DFT results

formula; case; method; remark; result
SO + F channel of gas-phase SOF dissociation; -; B2GP-PLYP-D3(BJ)//ωB97X-D3(BJ); not checked against measurements; bond dissociation energy (BDE) at 0 K 3.54 eV
the gas-phase dissociative ionization e⁻ + MoOCl(OtBu) → MoCl(OtBu) + O⁺ + 2 e⁻; -; ωB97M-V//ωB97X-D3(BJ); not checked against measurements; thermodynamic threshold energy at 0 K 20.41 eV
[AlMe2Cl]2 adsorbed on hydroxylated α-Al2O3(0001), with 15.3 bridging OH per nm²; coverage 0.73 per nm², intact; rev-vdW-DF2//r2SCAN+rVV10; "not checked against measurements; partly dissociated, with a bond stretched by over 18%"; energy of adsorption, negative when adsorption is favorable -1.40 eV
one Ag atom on free-standing single-layer 1H-MoS2 with a lone substitutional Re on one Mo position; -; RPBE on r2SCAN+rVV10 geometries; not checked against measurements; permeation barrier across the sheet, referenced to the landing site 6.01 eV